Simulation summary

## Sr2RhPt3Ga4 (P-4m2)
r²SCAN results
colour CIELAB (L*): 83
colour CIELAB (a*): -3
colour CIELAB (b*): 8
colour CIELAB (C*): 8